First-principles data

* diffusion of zirconium along the Σ3 (112)[1-10] symmetrical tilt grain boundary in face-centered cubic copper: r²SCAN (remark: this method missed its lab check) E_a along [1-10], with any defect formation energy included 1.12 eV, E_a along [11-1], with any defect formation energy included 1.75 eV, change in diffusion activation energy from bulk to boundary (direction of lowest activation energy) -0.43 eV, minimum Q_gb plus segregation energy, relative to lattice diffusion -1.14 eV
* N diffusion along the Σ9 (114)[1-10] STGB in bcc W: RPBE (remark: the same calculation in r2SCAN missed its lab check) E_a along [1-10], with any defect formation energy included 0.89 eV, E_a along [22-1], with any defect formation energy included 2.74 eV, change in diffusion activation energy from bulk to boundary (direction of lowest activation energy) 0.21 eV, minimum Q_gb plus segregation energy, relative to lattice diffusion -2.22 eV
* Si diffusion along the (10-13)[1-210] symmetric tilt grain boundary in hcp Ru: RPBE (remark: the same calculation in r2SCAN missed its lab check) E_a along [1-210], with any defect formation energy included 2.89 eV, E_a along [30-3-2], with any defect formation energy included 4.18 eV, change in diffusion activation energy from bulk to boundary (direction of lowest activation energy) -1.12 eV, minimum Q_gb plus segregation energy, relative to lattice diffusion -1.78 eV
* Si self-diffusion along the Σ19 (331)[1-10] symmetric tilt grain boundary in diamond-cubic Si, charge 0: GGA-PBEsol (remark: not checked against measurements; a filled level lies in the conduction band, so the defect's own charge may not be the cell's) E_a along [1-10], with any defect formation energy included 2.34 eV